formula & theory & adsorbate–site distance [angstrom] & shift of the vacuum level [eV] \\
\hline
PH$_3$/MgO(001) (Zn site, ε = +1%) & PBE-D3 & 2.70 & -0.41 \\